crystal & functional & remark & result \\
\hline
Fm-3m Pt(100) on Cmme Pb2OClF(010) & r2SCAN+rVV10 with HSE06 band edges & this method failed a lab check: a barrier's change between two metals on one substrate & electron barrier height 1.53 eV; hole barrier height 1.81 eV \\
V/Ga$_2$AsSb(110) interface & r2SCAN with HSE06 band edges & this method failed a lab check: a barrier's change between two contacts on one III–V crystal; this method failed a lab check: a barrier's change between two nitrides or other such compounds on Si or Ge & electron barrier height 0.0281 eV; hole barrier height 0.384 eV \\
Pm$\bar{3}$m YMg(100)/P4/nmm Ba$_2$OTe(001) & r2SCAN+rVV10 with HSE06 band edges & this method failed a lab check: a barrier's change between two metals on one substrate & electron barrier height -0.152 eV; hole barrier height 2.57 eV \\
Fm$\bar{3}$m Au(111)/P2$_1$/m PbTi$_3$O$_7$(001) & r2SCAN+rVV10 with HSE06 band edges & this method failed a lab check: a barrier's change between two metals on one substrate & electron barrier height 1.37 eV; hole barrier height 1.92 eV \\
Im$\bar{3}$m K(111)/P$\bar{3}$m1 HfSe$_2$(0001) & r2SCAN+rVV10 with HSE06 band edges & this method failed a lab check: a barrier's change between two metals on one substrate & electron barrier height 0.157 eV; hole barrier height 0.842 eV \\
Pm$\bar{3}$m RuAl(110)/R$\bar{3}$c Al$_2$O$_3$(01$\bar{1}$2) & r2SCAN+rVV10 with HSE06 band edges & this method failed a lab check: a barrier's change between two metals on one substrate & electron barrier height 3.93 eV; hole barrier height 4.27 eV \\
P4/nmm HfSiS(001) on Fm-3m Cs2TeCl6(100), fit 2 & r2SCAN+rVV10 with HSE06 band edges & this method failed a lab check: a barrier's change between two metals on one substrate & electron barrier height 1.96 eV; hole barrier height 1.23 eV \\
rhombohedral barium hexafluorostannate (11-20) covered by fcc copper (111) & r2SCAN+rVV10 with HSE06 band edges & this method failed a lab check: a barrier's change between two metals on one substrate & electron barrier height 1.24 eV; hole barrier height 6.51 eV \\
Im$\bar{3}$m W(110)/R$\bar{3}$m AgScO$_2$(01$\bar{1}$2), fit 2 & r2SCAN+rVV10 with HSE06 band edges & this method failed a lab check: a barrier's change between two metals on one substrate & electron barrier height 1.05 eV; hole barrier height 2.48 eV \\
Im$\bar{3}$m Mo(100)/I4/mcm Ba$_3$SiO$_5$(001) & r2SCAN+rVV10 with HSE06 band edges & this method failed a lab check: a barrier's change between two metals on one substrate & electron barrier height 2.47 eV; hole barrier height 2.47 eV \\
P$\bar{6}$m2 WN(0001)/R3m MoS$_2$(0001) & r2SCAN+rVV10 with HSE06 band edges & this method failed a lab check: a barrier's change between two metals on one substrate & electron barrier height 0.995 eV; hole barrier height 0.416 eV \\
amorphous Hf$_{0.8}$Ga$_{0.2}$O$_{1.9}$ on GaN & r2SCAN with hybrid band edges & a learned potential made the glass; this method failed a lab check: barrier for electrons & conduction band lineup (insulator measured from the semiconductor) 1.57 eV \\